[r2SCAN+rVV10] polar orthorhombic (Pca21) Hf0.5Zr0.5O2, (001) film at +1% biaxial strain, one quasi-random Hf16Zr16O64 cell, lowest unconstrained path found for polarization reversal in 32 formula units (remark: not checked against measurements; the path passes a structure below both polar states; the saddle is unconfirmed): switching barrier = 32.4 meV per formula unit
[r²SCAN] Pca2₁ ZrO2 with 6.25% Ce on the cation sites, (111) film at 0% biaxial strain, one quasi-random Zr30Ce2O64 cell, uniform polarization reversal with oxygen crossing the cation planes, through Pbcm (remark: not checked against measurements): switching barrier = 144.8 meV per formula unit, energy of the reversed state relative to the start, with the dopants left in place = -0.1 meV per formula unit, spontaneous polarization (half the charge switched along c) = 69.7 μC/cm²
[r2SCAN+rVV10] Pca2₁ ZrO2 with 6.25% Ce on the cation sites, stress-free, one quasi-random Zr30Ce2O64 cell, uniform polarization reversal with the polar and spacer layers swapping roles (remark: not checked against measurements): switching barrier = 32.1 meV per formula unit, energy of the reversed state relative to the start, with the dopants left in place = 0.0 meV per formula unit, spontaneous polarization (half the charge switched along c) = 50.9 μC/cm²
[r²SCAN] wurtzite AlN with 16.7% La on the cation sublattice, (0001) film at 0% biaxial strain, one quasi-random Al40La8N48 cell, lowest unconstrained path found for polarization reversal in 48 formula units (remark: not checked against measurements): switching barrier = 40.5 meV per formula unit
[HSE06 on r2SCAN+rVV10 geometries] wurtzite Al0.67Sc0.33N with 4.17% Ca and 4.17% Si on the cation sublattice, stress-free, one quasi-random Al28Sc16Si2Ca2N48 cell, lowest unconstrained path found for polarization reversal in 48 formula units (remark: not checked against measurements): switching barrier = 53.5 meV per formula unit
[LDA] polar orthorhombic (Pca21) Hf0.5Zr0.5O2 with Gd on 6.25% of the cation sites and F on 3.12% of the anion sites, stress-free, one quasi-random Hf15Zr15Gd2O62F2 cell, uniform polarization reversal through the tetragonal structure (remark: not checked against measurements): switching barrier = 54.6 meV per formula unit, energy of the reversed state relative to the start, with the dopants left in place = 13.2 meV per formula unit, spontaneous polarization (half the charge switched along c) = 52.5 μC/cm²
[r2SCAN+rVV10] wurtzite GaN with 41.7% Sc on the cation sublattice, (0001) film at -1% biaxial strain, one quasi-random Ga28Sc20N48 cell, lowest unconstrained path found for polarization reversal in 48 formula units (remark: not checked against measurements): switching barrier = 79.6 meV per formula unit
[LDA] ZrO2:Bi (Pca2₁, 6.25% cation-site substitution, 1.56% of O sites vacant for charge balance), stress-free, one quasi-random Zr30Bi2O63 cell, uniform polarization reversal through the tetragonal structure (remark: not checked against measurements): switching barrier = 44.0 meV per formula unit, energy of the reversed state relative to the start, with the dopants left in place = 37.3 meV per formula unit, spontaneous polarization (half the charge switched along c) = 48.4 μC/cm²
[r²SCAN] polar orthorhombic (Pca21) HfO2 with Y on 3.12% of the cation sites and F on 1.56% of the anion sites, stress-free, one quasi-random Hf31YO63F cell, lowest unconstrained path found for polarization reversal in 32 formula units (remark: not checked against measurements): switching barrier = 62.6 meV per formula unit
[r²SCAN] polar orthorhombic ZrO2 (space group Pca2_1) with 3.12% of the cations replaced by Sc and 3.12% by Nb, stress-free, one quasi-random Zr30ScNbO64 cell, uniform polarization reversal with oxygen crossing the cation planes, through Pbcm (remark: not checked against measurements): switching barrier = 140.6 meV per formula unit, energy of the reversed state relative to the start, with the dopants left in place = -0.3 meV per formula unit, spontaneous polarization (half the charge switched along c) = 68.2 μC/cm²
[r²SCAN] wurtzite GaN with 4.17% Li and 8.33% Zr on the cation sublattice, stress-free, one quasi-random Ga42Zr4Li2N48 cell, uniform polarization reversal through the layered hexagonal structure (remark: not checked against measurements): switching barrier = 371.2 meV per formula unit, energy of the reversed state relative to the start, with the dopants left in place = -0.3 meV per formula unit, spontaneous polarization (half the charge switched along c) = 128.3 μC/cm²
[LDA] wurtzite Al0.75Sc0.25N with Gd on 4.17% of the cation sites, stress-free, one quasi-random Al34Sc12Gd2N48 cell, lowest unconstrained path found for polarization reversal in 48 formula units (remark: not checked against measurements): switching barrier = 71.0 meV per formula unit
[PBEsol] Y-substituted polar orthorhombic Hf0.5Zr0.5O2 with Y on 6.25% of cation sites, having compensating vacancies on 1.56% and uncompensated vacancies on 3.12% of its O sites, stress-free, one quasi-random Hf15Zr15Y2O61 cell, uniform polarization reversal with the polar and spacer layers swapping roles (remark: not checked against measurements; the saddle didn't fully converge; an electronic state is unsure): switching barrier = 38.4 meV per formula unit
[r2SCAN+rVV10] wurtzite AlN with 16.7% Zn and 16.7% Zr on the cation sublattice, stress-free, one quasi-random Al32Zn8Zr8N48 cell, lowest unconstrained path found for polarization reversal in 48 formula units (remark: not checked against measurements): switching barrier = 71.4 meV per formula unit
[LDA] polar orthorhombic (Pca21) ZrO2 with Ba on 3.12% of the cation sites and compensating vacancies on 1.56% of the O sites, (111) film at -2% biaxial strain, one quasi-random Zr31BaO63 cell, uniform polarization reversal with oxygen crossing the cation planes, through Pbcm (remark: not checked against measurements): switching barrier = 109.8 meV per formula unit, energy of the reversed state relative to the start, with the dopants left in place = -5.8 meV per formula unit, spontaneous polarization (half the charge switched along c) = 60.7 μC/cm²
[r2SCAN+rVV10] wurtzite Al0.75Sc0.25N doped with Ge (6.25% of cation sites), charge-compensated by cation vacancies (2.08% of cation sites), stress-free, one quasi-random Al32Sc12Ge3N48 cell, uniform polarization reversal through the layered hexagonal structure (remark: not checked against measurements): switching barrier = 138.3 meV per formula unit, energy of the reversed state relative to the start, with the dopants left in place = 4.8 meV per formula unit, spontaneous polarization (half the charge switched along c) = 116.1 μC/cm²
[r2SCAN+rVV10] wurtzite GaN with 25% Ca and 25% Hf on the cation sublattice, stress-free, one quasi-random Ga24Ca12Hf12N48 cell, uniform polarization reversal through the layered hexagonal structure (remark: not checked against measurements): switching barrier = 128.3 meV per formula unit, energy of the reversed state relative to the start, with the dopants left in place = -4.9 meV per formula unit, spontaneous polarization (half the charge switched along c) = 98.8 μC/cm²
[HSE06 on r2SCAN+rVV10 geometries] Mg/O co-substituted wurtzite AlN (4.17% of cation sites Mg, 4.17% of anion sites O), stress-free, one quasi-random Al46Mg2N46O2 cell, uniform polarization reversal through the layered hexagonal structure (remark: not checked against measurements): switching barrier = 199.1 meV per formula unit
[r²SCAN] wurtzite AlN with 16.7% Gd on the cation sublattice, (0001) film at -1% biaxial strain, one quasi-random Al40Gd8N48 cell, lowest unconstrained path found for polarization reversal in 48 formula units (remark: not checked against measurements): switching barrier = 61.0 meV per formula unit
[r²SCAN] wurtzite GaN with Y on 8.33% of the cation sites, (0001) film at 0% biaxial strain, one quasi-random Ga44Y4N48 cell, uniform polarization reversal through the layered hexagonal structure (remark: not checked against measurements): switching barrier = 499.2 meV per formula unit, energy of the reversed state relative to the start, with the dopants left in place = 0.4 meV per formula unit
[r2SCAN+rVV10] wurtzite GaN with 4.17% B on the cation sublattice, (0001) film at 0% biaxial strain, one quasi-random Ga46B2N48 cell, uniform polarization reversal through the layered hexagonal structure (remark: not checked against measurements): switching barrier = 538.9 meV per formula unit, energy of the reversed state relative to the start, with the dopants left in place = 0.0 meV per formula unit
[LDA] Pca2_1 ZrO2:(La,Y) with 3.12% La and 3.12% Y on the cation sublattice and 1.56% charge-compensating V_O on the O sublattice, stress-free, one quasi-random Zr30LaYO63 cell, uniform polarization reversal with oxygen crossing the cation planes, through Pbcm (remark: not checked against measurements): switching barrier = 125.5 meV per formula unit, energy of the reversed state relative to the start, with the dopants left in place = -2.6 meV per formula unit, spontaneous polarization (half the charge switched along c) = 65.4 μC/cm²
[r²SCAN] polar orthorhombic (Pca21) HfO2 with Sc on 18.8% of the cation sites and compensating vacancies on 4.69% of the O sites, stress-free, one quasi-random Hf26Sc6O61 cell, uniform polarization reversal with the polar and spacer layers swapping roles (remark: not checked against measurements; the polar phase is strongly distorted; a more distorted form of the stress-free polar phase is lower): switching barrier = 46.3 meV per formula unit, energy of the reversed state relative to the start, with the dopants left in place = 43.7 meV per formula unit, spontaneous polarization (half the charge switched along c) = 37.1 μC/cm²
[HSE06 on r2SCAN+rVV10 geometries] polar orthorhombic ZrO2 (space group Pca2_1) with 6.25% of the cations replaced by Gd and 6.25% by Nb, stress-free, one quasi-random Zr28Gd2Nb2O64 cell, uniform polarization reversal through the tetragonal structure (remark: not checked against measurements): switching barrier = 25.6 meV per formula unit
[PBEsol] wurtzite Al0.75Sc0.25N with 4.17% La on the cation sublattice, stress-free, one quasi-random Al34Sc12La2N48 cell, uniform polarization reversal through the layered hexagonal structure (remark: not checked against measurements): switching barrier = 131.6 meV per formula unit, energy of the reversed state relative to the start, with the dopants left in place = 10.7 meV per formula unit, spontaneous polarization (half the charge switched along c) = 113.6 μC/cm²
[r2SCAN+rVV10] HfO2:Al (Pca2₁, 6.25% cation-site substitution, 1.56% of O sites vacant for charge balance), (001) film at -2% biaxial strain, one quasi-random Hf30Al2O63 cell, lowest unconstrained path found for polarization reversal in 32 formula units (remark: not checked against measurements; the path passes a structure below both polar states): switching barrier = 36.0 meV per formula unit
[PBEsol] wurtzite GaN with 8.33% Lu on the cation sublattice, (0001) film at +2% biaxial strain, one quasi-random Ga44Lu4N48 cell, lowest unconstrained path found for polarization reversal in 48 formula units (remark: not checked against measurements): switching barrier = 92.0 meV per formula unit
[PBEsol] Pca2₁ ZrO2 with 6.25% Ge on the cation sites, (001) film at +1% biaxial strain, one quasi-random Zr30Ge2O64 cell, lowest unconstrained path found for polarization reversal in 32 formula units (remark: not checked against measurements): switching barrier = 8.1 meV per formula unit
[PBEsol] Pca2₁ ZrO2 with 12.5% Ce on the cation sites, stress-free, one quasi-random Zr28Ce4O64 cell, uniform polarization reversal with oxygen crossing the cation planes, through Pbcm (remark: not checked against measurements): switching barrier = 135.1 meV per formula unit, energy of the reversed state relative to the start, with the dopants left in place = -0.2 meV per formula unit, spontaneous polarization (half the charge switched along c) = 71.0 μC/cm²
[HSE06 on r2SCAN+rVV10 geometries] HfO2:Sm (Pca2₁, 6.25% cation-site substitution, 1.56% of O sites vacant for charge balance), stress-free, one quasi-random Hf30Sm2O63 cell, uniform polarization reversal through the tetragonal structure (remark: not checked against measurements; the tetragonal structure is distorted): switching barrier = 65.8 meV per formula unit
[r²SCAN] wurtzite Ga0.75Sc0.25N with 8.33% B on the cation sublattice, stress-free, one quasi-random Ga32Sc12B4N48 cell, uniform polarization reversal through the layered hexagonal structure (remark: not checked against measurements): switching barrier = 260.7 meV per formula unit, energy of the reversed state relative to the start, with the dopants left in place = 7.7 meV per formula unit
[r2SCAN+rVV10] polar orthorhombic Hf0.5Zr0.5O2 (space group Pca2_1) with 3.12% of the cations replaced by La and 3.12% by Ta, stress-free, one quasi-random Hf15Zr15LaTaO64 cell, lowest unconstrained path found for polarization reversal in 32 formula units (remark: not checked against measurements): switching barrier = 50.1 meV per formula unit